Q: What does PET-MAD-S 1.6 (machine-learned potential) give for Hf5Se4 (I4/m)?
A: The lowest zone-centre optic mode frequency (negative when imaginary) is 72.75 1/cm.

Q: What does r2SCAN+SOC give for the (110) face of CaLaS2 (P4/mmm) (14.3 Å slab)?
A: The γ_surf is 0.61 J/m².

Task: estimate the HISS+SOC result for a thin (010)-oriented layer of CdSbTl (roughly 10 Å in thickness, outermost Tl sites occupied by Hg).
Answer: computed VBM–CBM gap 0.00 eV

Q: What does M11 give for P substituting for S (site 3 of 3) in CsAgTeS3 (P21/c) (1 in 12) (remark: doubtful)?
A: The computed width of the largest electronic gap close to EF is 5.483 eV.
When undoped CsAgTeS3 (β-KAgTeS3 type) is measured, the band gap is 2.4 eV.